{"compound": "magnesium aluminum oxide spinel", "system": "interstitial ruthenium", "method": "r2SCAN with HSE06 band edges", "remark": "a lower state may be missing; less sure for a partly filled d or f shell; a charge may not be stable; the host's gap may be too narrow", "ε(2+/+) − E_v [eV]": 5.10, "E_c − ε(2+/+) [eV]": 2.08, "ε(+/0) − E_v [eV]": 5.17, "donor ionization energy (+/0) [eV]": 2.01}
{"compound": "bixbyite In2O3", "space_group": "Ia-3", "system": "N on O's site, net spin 0 μB at charge +1 and 1 μB at charge 0", "method": "r²SCAN", "remark": "one charge is never the lowest (negative U); this method missed its lab check", "ε(+/0) − E_v [eV]": 0.54, "donor ionization energy (+/0) [eV]": 1.13}
{"compound": "beta-silicon nitride", "system": "missing nitrogen atom paired with a carbon atom occupying a silicon lattice site, N site with Si coordination number 3 and average bond distance 1.74 Å, supercell moment 0 μB for charge -1, 1 μB for charge -2, metastable atomic arrangement for charge -2", "method": "HISS", "remark": "this method missed its lab check", "ε(−/2−) − E_v [eV]": 6.14, "E_c − ε(−/2−) [eV]": 0.49}
{"compound": "GaN (gallium(III) nitride)", "system": "missing gallium atom paired with a zinc atom occupying a gallium lattice site, M_tot = 3 μ_B at q = -1, M_tot = 2 μ_B at q = -2", "method": "HISS", "remark": "the spin is unsure; the pair isn't bound at some charges; this method missed its lab check", "ε(−/2−) − E_v [eV]": 2.10, "E_c − ε(−/2−) [eV]": 1.96}
{"compound": "HfZrO4 (HZO)", "space_group": "P21", "system": "palladium atom occupying a zirconium lattice site, ordered alloy", "method": "HSE", "remark": "less sure for a partly filled d or f shell; the host's gap may be too narrow", "ε(2+/0) − E_v [eV]": 1.01, "E_c − ε(2+/0) [eV]": 4.72, "acceptor ionization energy (0/−) [eV]": 1.97, "E_c − ε(0/−) [eV]": 3.77, "ε(−/2−) − E_v [eV]": 2.73, "E_c − ε(−/2−) [eV]": 3.00}
{"compound": "monoclinic hafnia", "space_group": "P21/c", "system": "lanthanum atom occupying a hafnium lattice site paired with a carbon atom occupying an oxygen lattice site, lowest-energy configuration for each charge state", "method": "r²SCAN", "remark": "its two charges lie on unlike sites or axes; not checked against measurements", "ε(−/2−) − E_v [eV]": 2.78, "∂(ε(-1/-2) − E_VBM)/∂P [meV/GPa]": 26, "d[E_C − ε(-1/-2)]/dP [meV/GPa]": -20}
{"compound": "rutile titania", "system": "rhenium atom occupying a titanium lattice site, μ_tot(q = +2) = 1 μB, μ_tot(q = +1) = 2 μB, q = +1 in a metastable atomic configuration", "method": "DD-r2SCAN", "remark": "depends on the cell's size", "ε(2+/+) − E_v [eV]": 2.22, "E_c − ε(2+/+) [eV]": 1.26}
{"compound": "GaAl3P4", "space_group": "P-43m", "system": "Pt on Al's site, an ordered alloy", "method": "HSE", "remark": "spin-orbit coupling matters here, and is left out; less sure for a partly filled d or f shell", "ε(+/0) − E_v [eV]": 0.64, "donor ionization energy (+/0) [eV]": 1.67, "acceptor ionization energy (0/−) [eV]": 1.22, "E_c − ε(0/−) [eV]": 1.09, "ε(−/2−) − E_v [eV]": 1.98, "E_c − ε(−/2−) [eV]": 0.33}
{"compound": "Cr adsorbed on free-standing monolayer 1T-HfS2", "method": "r2SCAN+rVV10", "remark": "depends on the cell's size; such values missed their lab check", "ε(−/2−) − E_v [eV]": 2.11, "E_c − ε(−/2−) [eV]": -0.48, "position of the -1/-2 defect transition level relative to E_vac [eV]": -4.60}
{"compound": "rhombohedral Pb2ZrTiO6 (PZT 50/50)", "space_group": "R3m", "system": "interstitial gold", "method": "HSE", "remark": "a lower state may be missing; spin-orbit coupling matters here, and is left out; less sure for a partly filled d or f shell; the host's gap is unsure; this method missed its lab check", "ε(3+/+) − E_v [eV]": 1.67, "E_c − ε(3+/+) [eV]": 2.25, "ε(+/−) − E_v [eV]": 2.82, "E_c − ε(+/−) [eV]": 1.10}
{"compound": "bromellite (beryllia)", "system": "iridium atom occupying a beryllium lattice site", "method": "r2SCAN with HSE06 band edges", "remark": "spin-orbit coupling matters here, and is left out; less sure for a partly filled d or f shell; an unsure finite-size correction; the host's gap may be too narrow", "ε(3+/2+) − E_v [eV]": 1.06, "E_c − ε(3+/2+) [eV]": 8.50, "ε(2+/+) − E_v [eV]": 2.35, "E_c − ε(2+/+) [eV]": 7.21, "ε(2−/3−) − E_v [eV]": 7.43, "E_c − ε(2−/3−) [eV]": 2.13}
{"compound": "cubic Ga7AlAs8 (gallium aluminum arsenide)", "space_group": "F-43m", "system": "boron atom occupying an arsenic lattice site, ordered alloy, 16e, Ga×4 at 2.46 Å on average", "method": "r2SCAN with HSE06 band edges", "remark": "spin-orbit coupling matters here, and is left out", "ε(0/2−) − E_v [eV]": 0.24, "E_c − ε(0/2−) [eV]": 1.25}
{"compound": "orthorhombic MgZnO2 (magnesium zinc oxide)", "space_group": "Pmc21", "system": "copper atom occupying a zinc lattice site, ordered alloy", "method": "HSE", "remark": "less sure for a partly filled d or f shell; the host's gap may be too narrow; this method missed its lab check", "ε(+/0) − E_v [eV]": 0.62, "donor ionization energy (+/0) [eV]": 3.24, "acceptor ionization energy (0/−) [eV]": 3.39, "E_c − ε(0/−) [eV]": 0.47}
{"compound": "monoclinic Al7BN8", "space_group": "Cm", "system": "palladium atom occupying a boron lattice site, ordered alloy", "method": "HSE", "remark": "less sure for a partly filled d or f shell; the host's gap may be too narrow", "ε(+/0) − E_v [eV]": 0.95, "donor ionization energy (+/0) [eV]": 4.09, "acceptor ionization energy (0/−) [eV]": 1.83, "E_c − ε(0/−) [eV]": 3.21, "ε(−/2−) − E_v [eV]": 2.76, "E_c − ε(−/2−) [eV]": 2.28}
{"compound": "2H-molybdenum diselenide", "system": "iodine atom occupying a selenium lattice site", "method": "HSE", "remark": "not converged with the cell's size; this method missed its lab check", "ε(+/0) − E_v [eV]": 0.94, "donor ionization energy (+/0) [eV]": 0.47}
{"compound": "4H-silicon carbide", "system": "nitrogen atom occupying a carbon lattice site paired with a beryllium atom occupying a silicon lattice site, lowest-energy configuration for each charge state", "method": "HSE", "remark": "not checked against measurements", "acceptor ionization energy (0/−) [eV]": 0.55, "∂(ε(0/-1) − E_VBM)/∂P [meV/GPa]": -2, "d[E_C − ε(0/-1)]/dP [meV/GPa]": 4}
{"compound": "monoclinic ScAl7N8 (scandium aluminum nitride)", "space_group": "Cm", "system": "cadmium atom occupying a scandium lattice site, ordered alloy", "method": "r2SCAN with HSE06 band edges + a polaron self-interaction correction", "remark": "may be too deep; the host's gap may be too narrow; this method missed its lab check", "acceptor ionization energy (0/−) [eV]": 1.46, "E_c − ε(0/−) [eV]": 3.89}
{"compound": "single Ga atom adsorbed on a suspended 2H-WS2 monolayer", "method": "r2SCAN+rVV10+SOC", "remark": "a shallow level, mostly set by the cell's size; depends on the cell's size; such values missed their lab check", "ε(+/0) − E_v [eV]": 1.28, "donor ionization energy (+/0) [eV]": 0.44, "position of the +1/0 defect transition level relative to E_vac [eV]": -4.45}
{"compound": "cubic In3AlAs4 (indium aluminum arsenide)", "space_group": "P-43m", "system": "bromine atom occupying an arsenic lattice site, ordered alloy", "method": "r2SCAN+rVV10 with HSE06 band edges + a hydrogenic model with r2SCAN's band mass", "remark": "spin-orbit coupling matters here, and is left out", "ε(2+/+) − E_v [eV]": 1.01, "E_c − ε(2+/+) [eV]": 0.02, "ε(+/0) − E_v [eV]": 1.03, "donor ionization energy (+/0) [eV]": 0.00}
{"compound": "C-type scandia", "system": "interstitial platinum", "method": "HSE", "remark": "a lower state may be missing; the guest may have taken a host atom's site; spin-orbit coupling matters here, and is left out; less sure for a partly filled d or f shell; the host's gap may be too narrow; this method missed its lab check", "ε(0/2−) − E_v [eV]": 4.58, "E_c − ε(0/2−) [eV]": 1.13}
{"compound": "GaAs (gallium(III) arsenide)", "system": "native arsenic interstitial, μ_tot(q = +1) = 0 μB, μ_tot(q = 0) = 1 μB, q = 0 in a metastable atomic configuration", "method": "HISS", "remark": "this method missed its lab check", "ε(+/0) − E_v [eV]": 1.20, "donor ionization energy (+/0) [eV]": 0.51}
{"compound": "tetragonal GaAlSb2 (gallium aluminum antimonide)", "space_group": "P-4m2", "system": "titanium atom occupying an aluminum lattice site, ordered alloy", "method": "HSE", "remark": "spin-orbit coupling matters here, and is left out; less sure for a partly filled d or f shell; this method missed its lab check", "acceptor ionization energy (0/−) [eV]": 0.73, "E_c − ε(0/−) [eV]": 0.36}
{"compound": "cubic BN (boron nitride)", "space_group": "F-43m", "system": "silver atom occupying a boron lattice site", "method": "DD-RSH-CAM", "remark": "less sure for a partly filled d or f shell", "ε(−/2−) − E_v [eV]": 4.04, "E_c − ε(−/2−) [eV]": 2.50}
{"compound": "cubic MgZn3Se4 (magnesium zinc selenide)", "space_group": "P-43m", "system": "interstitial titanium, ordered alloy", "method": "r2SCAN with HSE06 band edges", "remark": "a lower state may be missing; less sure for a partly filled d or f shell; a charge may not be stable; an unsure finite-size correction; the host's gap may be too narrow", "ε(4+/3+) − E_v [eV]": 0.26, "E_c − ε(4+/3+) [eV]": 2.38}